{"compound": "Hf₄Ir₂In₅", "space_group": "P2/m", "method": "r2SCAN with HSE06's edges", "n-type Schottky barrier height on GaN(101̄0) (r2SCAN with HSE06 band edges) [eV]": 1.03, "ΦBp on GaN(101̄0) (r2SCAN, HSE06 band edges) [eV]": 2.17}
{"compound": "Ni₂BeZn", "space_group": "P4/mmm", "system": "partner: GaN(10-10), face: (0 0 1)", "method": "r2SCAN with HSE06's edges", "n-type Schottky barrier height on GaN(101̄0) (r2SCAN with HSE06 band edges) [eV]": 1.58, "ΦBp on GaN(101̄0) (r2SCAN, HSE06 band edges) [eV]": 1.62}
{"compound": "HfRuRh2In2", "space_group": "P4mm", "system": "partner: GaN(10-10)", "method": "r2SCAN with HSE06's edges", "n-type Schottky barrier height on GaN(101̄0) (r2SCAN with HSE06 band edges) [eV]": 1.83, "ΦBp on GaN(101̄0) (r2SCAN, HSE06 band edges) [eV]": 1.37}
{"compound": "HfRu2PdIn2", "space_group": "P4/mmm", "system": "partner: GaN(10-10)", "method": "r2SCAN with HSE06's edges", "n-type Schottky barrier height on GaN(101̄0) (r2SCAN with HSE06 band edges) [eV]": 1.42, "ΦBp on GaN(101̄0) (r2SCAN, HSE06 band edges) [eV]": 1.78}